DFT results

* NaTiO$_{4}$B (space group No. 188), compare: mixture: LDA calculated Kohn–Sham gap in the local-density approximation (LDA) 3.07 eV
* TcReB$_{4}$ (space group No. 59), compare: mixture: LDA calculated Kohn–Sham gap in the local-density approximation (LDA) 0.00 eV
* K4Ta3NbO12 (space group R-3m), compare: mixture: LDA calculated Kohn–Sham gap in the local-density approximation (LDA) 3.13 eV
* shandite-type Pb$_{2}$Ni$_{3}$Se$_{2}$, compare: mixture: LDA calculated Kohn–Sham gap in the local-density approximation (LDA) 0.00 eV
* ZnNa$_{2}$O$_{2}$ (space group No. 72), compare: structure: LDA calculated Kohn–Sham gap in the local-density approximation (LDA) 1.52 eV
* LiPd2Si (space group Fm-3m), compare: mixture: LDA calculated Kohn–Sham gap in the local-density approximation (LDA) 0.00 eV
* CuSrAs (space group No. 194), compare: mixture: LDA calculated Kohn–Sham gap in the local-density approximation (LDA) 0.00 eV
* Hf9Se (space group P-6m2), compare: mixture: LDA calculated Kohn–Sham gap in the local-density approximation (LDA) 0.00 eV
* lead ferrocyanide (space group No. 147), compare: mixture: LDA calculated Kohn–Sham gap in the local-density approximation (LDA) 3.39 eV
* AuYSi (space group No. 194), compare: elements: LDA calculated Kohn–Sham gap in the local-density approximation (LDA) 0.00 eV
* lithium orthoniobate (space group No. 13), compare: structure: LDA calculated Kohn–Sham gap in the local-density approximation (LDA) 3.94 eV
* U$_{2}$Ca$_{2}$Na$_{13}$P$_{3}$ (space group No. 166), compare: mixture: LDA calculated Kohn–Sham gap in the local-density approximation (LDA) 0.00 eV